Calculated properties

[revTPSS] trigonal Rh9Ti2V in P-3m1 (remark: doubtful: it includes the strain energy of another functional's geometry): alloy formation enthalpy from the Pm-3m parent compounds TiRh3 and VRh3 = -6.894 meV per atom